First-principles data

NbHfV2O8 (C222, orthorhombic) by MACE-MPA-0 (machine-learned potential) (remark: doubtful: the cell and its end members may not have kept one structure) → energy of mixing ΔE_mix (reference states: NbHf3O8 and NbV3O8, both in space group C222) -13.19 meV/atom